First-principles data

Task: estimate the DFT-r2SCAN result for rhombohedral Sr2LaBiO6 (R-3, rhombohedral).
Answer: electron effective mass 0.69 m_e

Task: estimate the DFT (LDA) result for tetragonal SnSiGe2 (P-4m2, tetragonal) ((001) biaxial strain, ε = -1.5%).
Answer: calculated band gap 0.0 eV

Q: What does DFT-r2SCAN give for monoclinic BeZn2SeTeS (Cm, monoclinic)?
A: The electron effective mass is 0.18 m_e.

Task: estimate the rVV10 result for rhombohedral SrCdAsI (R-3m, rhombohedral) ((0001) biaxial strain, ε = +2%).
Answer: volume 34 Å³/atom

Task: estimate the HISS result for orthorhombic Ir6Zn3ZrAl2 (Immm, orthorhombic).
Answer: density of states within about 0.4 eV of the Fermi level 0.161 states/eV per atom

Q: What does GAM give for tetragonal WPtCu (P4/nmm, tetragonal)?
A: The formation energy is -0.1 eV/atom.

Task: estimate the PET-OMat-S (machine-learned potential) result for rhombohedral BaPdCuAl (R3m, rhombohedral).
Answer: formation energy -0.4 eV/atom

Task: estimate the PET-MAD-S 1.6 (machine-learned potential) result for LuIn2GaN4 (P3m1).
Answer: formation energy -0.6 eV/atom

Task: estimate the DFT (LDA) result for tetragonal AgCu2SiS4 (I-42m, tetragonal).
Answer: formation energy -0.5 eV/atom

Q: What does TM give for inverse Heusler Mn2RuSn (F-43m, cubic)?
A: The volume is 15 Å³/atom.

Task: estimate the HSE06+D3 result for trigonal Mg2H2O3 (P-3m1, trigonal) (uniaxial [11-20] strain of -3%, laterally clamped).
Answer: calculated smallest direct gap 5.966 eV, energy relative to the unstrained cell 6.128 meV/atom and uniaxial stress, positive in tension -7.567 GPa

Q: What does optB86b-vdW give for trigonal TiMo2CN2 (P3m1, trigonal)?
A: The density of states within about 0.2 eV of the Fermi level is 0.389 states/eV per atom, the spin polarisation near the Fermi level is -8.32 % and the largest spin moment on one atom is 0.176 μB.